We ran DFT-PBEsol on a neutral Sn-on-Pd antisite defect (Sn_{Pd}) (next to 3 Ag, 3 Pd and 5 Sn) in Pd2AgSn2 (P3m1, #156) (30 atoms per supercell) and found that its electronic density of states near the Fermi level (within about 0.4 eV) is 0.327 states/eV per atom.
We ran DFT (LDA) on TiMoS4 (P-6m2, #187) and found that its electronic density of states near the Fermi level (within about 0.4 eV) is 0.238 states/eV per atom.